crystal; space group; theory; result
FeGe2; Fmmm; PET-OMat-S (machine-learned potential); V/N 14.6 Å3/atom
PtP2; C2/c; DFT (PBE); compression modulus 130 GPa